DFT results

| crystal | space group | system | method | remark | result |
|---|---|---|---|---|---|
| Fe7Co | Pmmm | - | revPBE | doubtful | mean density of states in a window of roughly ±0.2 eV centred on E_F 1.179 states/eV per atom; degree of spin polarisation around E_F -0.04 %; maximum local spin moment 1.909 Bohr magnetons |
| P1 W1 | P-6m2 | - | GGA-PBEsol | - | mean density of states in a window of roughly ±0.2 eV centred on E_F 0.380 states/eV per atom; mean Fermi velocity ⟨v_F⟩ 6.848 10⁵ m/s |
| ZrSi2CGe2 | P3m1 | - | GGA-PBEsol | - | mean density of states in a window of roughly ±0.2 eV centred on E_F 0.450 states/eV per atom |
| C1 Ga2 O1 | P3m1 | - | LDA | - | mean density of states in a window of roughly ±0.2 eV centred on E_F 0.123 states/eV per atom |
| Mo1 S2 Sn1 Te2 | P3m1 | - | GGA-PBEsol | - | mean density of states in a window of roughly ±0.2 eV centred on E_F 0.571 states/eV per atom |
| Al2 Ir1 Rh1 | P4/mmm | +2% biaxial strain in the (001) plane, other dimensions held | GGA-PBEsol | - | mean density of states in a window of roughly ±0.2 eV centred on E_F 0.301 states/eV per atom; mean Fermi velocity ⟨v_F⟩ 4.264 10⁵ m/s; strain energy 16.16 meV atom⁻¹; average of the two in-plane principal stresses (tension taken as positive) 9.484 GPa |
| ordered Hf0.5Zr0.5 | P-6m2 | at 1.5 GPa | GGA-PBE | - | mean density of states in a window of roughly ±0.2 eV centred on E_F 0.900 states/eV per atom; mean Fermi velocity ⟨v_F⟩ 3.108 10⁵ m/s |
| Co1 Pd1 | P-6m2 | - | GGA-PBEsol | - | mean density of states in a window of roughly ±0.2 eV centred on E_F 1.003 states/eV per atom; mean Fermi velocity ⟨v_F⟩ 3.400 10⁵ m/s; degree of spin polarisation around E_F -72.90 % |
| CsCl-type HfCo | - | - | r²SCAN | not the ground state | mean density of states in a window of roughly ±0.2 eV centred on E_F 0.390 states/eV per atom; mean Fermi velocity ⟨v_F⟩ 5.718 10⁵ m/s; degree of spin polarisation around E_F 63.50 %; arithmetic mean of the Voigt and Reuss shear moduli 85.67 GPa; polycrystalline Young's modulus (Hill) 216.7 GPa; c11 274.6 GPa |
| Al2 Nb1 Pt4 Ti1 | P4/mmm | - | GGA-PBE | - | mean density of states in a window of roughly ±0.2 eV centred on E_F 0.857 states/eV per atom |
| Ge1 Pt2 | P6_3/mmc | on the lattice of Co2Ge | LDA | - | mean density of states in a window of roughly ±0.2 eV centred on E_F 0.424 states/eV per atom |
| TiMo2 | Fmmm | +1% uniaxial strain along [010] | GGA-PBEsol | - | mean density of states in a window of roughly ±0.2 eV centred on E_F 1.046 states/eV per atom; mean Fermi velocity ⟨v_F⟩ 4.573 10⁵ m/s |
| Mo1 S4 V1 | P-6m2 | on the lattice of TaMoS4 | LDA | - | mean density of states in a window of roughly ±0.2 eV centred on E_F 0.450 states/eV per atom; degree of spin polarisation around E_F -29.04 %; maximum local spin moment 0.520 Bohr magnetons |
| Nb1 P1 | P-6m2 | -1.5% biaxial strain in the (0001) plane | WC | - | mean density of states in a window of roughly ±0.2 eV centred on E_F 0.213 states/eV per atom; mean Fermi velocity ⟨v_F⟩ 3.144 10⁵ m/s |
| ordered TiSi0.5Ge0.5 | Pmmm | +3% shear strain between [010] and [001] | GGA-PBEsol | - | mean density of states in a window of roughly ±0.2 eV centred on E_F 0.559 states/eV per atom; strain energy -1.217 meV atom⁻¹; σ_shear -0.675 GPa |
| B2 Ga3 P3 Sb2 | R3m | - | LDA | doubtful: the k-mesh, or the interpolation on it, may be too coarse | mean density of states in a window of roughly ±0.2 eV centred on E_F 0.113 states/eV per atom |